Simulation summary

Calculations on a (110)-oriented surface of La2CoPtGe4 in Amm2 (4.6 Å thick layer) with hybrid DFT (HSE06) yield a calculated band gap of 0.0 eV.